DFT results

compound & symmetry & case & functional & remark & result \\
\hline
α-PbO2-type SnO₂ & No. 60 & Lu on the Sn site (Lu_Sn), 1 in 8 & AM05 & - & net μ_spin per cell 0.998 μ_B; maximum site-projected spin moment 0.130 μ_B \\
CaNiN & No. 131 & Pd on the Ni site (Pd_Ni), 25% Pd & r2SCAN & - & cell length c 6.971 Å; ⟨d⟩ from the doped site to its 2 NNs 1.956 Å; change in average atomic volume 3.573 % \\
TiHfCN & No. 25 & Bi on the Ti site (Bi_Ti) (next to 2 C and 4 N), 1 in 8 & PBEsol & - & density of electronic states g(E) within roughly 0.4 eV on either side of the Fermi level 0.251 states/eV per atom \\
PbZnS₂ & No. 156 & Cl on the S site (Cl_S) (site 4 of 4), 1 in 16 & PET-OMat-S (machine-learned potential) & doubtful: it includes the strain energy of another functional's geometry & substitution energy E_sub -0.28 eV \\
HfPd₃Al₂ & No. 164 & In on the Pd site (In_Pd) (next to 7 Al, 1 Hf and 6 Pd), 1 in 18 & HSE06 & - & density of electronic states g(E) within roughly 0.4 eV on either side of the Fermi level 0.377 states/eV per atom \\
SrCu & R-3m & (11-20) surface, 4.3 Å film & r2SCAN & - & surface energy 0.66 J/m2 \\
Ag₂SnGeSi₂P₆ & No. 1 & - & PBEsol & - & bulk modulus 82 GPa \\
Pt2SSeTe2 & P-3m1 & As substituting for S, 1 in 6 & rev-vdW-DF2 & - & substitution energy E_sub -0.20 eV \\